Calculations on a pair made of Sc on the Al site and Mg on the Al site (Sc_Al–Mg_Al) in wurtzite aluminium nitride (charge 0, spin 1/2, about Cs symmetry, nucleus: N with 4 Al at 1.89 Å, 2.9 Å from the atom with the most spin, mean of 2 alike) with DD-PBE0 on HSE06 geometries yield an isotropic ¹⁴N hyperfine coupling a of 2.57 MHz, an axial ¹⁴N hyperfine coupling b (A∥ = a + 2b) of 3.12 MHz, a quadrupole coupling eQVzz/h of ¹⁴N of 0.36 MHz and a net spin on the atom (in its Voronoi cell) of 0.055 electrons.
Calculations on Sr on Ga's site in wurtzite GaN in P63mc (charge 0, spin 1/2, about Cs symmetry, nucleus: N with 3 Ga at 1.96 to 1.98 Å and 1 Sr at 2.32 Å, with the most spin) with DD-PBE0 on HSE06 geometries yield an isotropic ¹⁴N hyperfine coupling a of 27.6 MHz, an axial ¹⁴N hyperfine coupling b (A∥ = a + 2b) of 35.7 MHz, a quadrupole coupling eQVzz/h of ¹⁴N of 3.54 MHz and a net spin on the atom (in its Voronoi cell) of 0.747 electrons.
With r2SCAN on HSE06 geometries, we obtain for Mg on B's site next to interstitial H in h-BN in P63/mmc (at the measured lattice, charge -1, spin 1/2, about Cs symmetry, nucleus: N with 3 B at 1.45 to 1.51 Å and 1 Mg at 2.25 Å, 1.51 Å from the atom with the most spin) (remark: this charge is never the stable one; in a test radical the isotropic part was over 25% off the all-electron value) an isotropic ¹⁴N hyperfine coupling a of 21.4 MHz and an axial ¹⁴N hyperfine coupling b (A∥ = a + 2b) of 2.03 MHz.